[ωB97M-V with measured sublimation enthalpies and rev-vdW-DF2's formation energy of the solid] the reaction PtCl2(CO)2(g) + Si2H6(g) → PtSi(s) + SiCl2(g) + 2 CO(g) + 3 H2(g) (remark: this method missed its lab check): reaction enthalpy ΔH at T = 298 K = -1.89 eV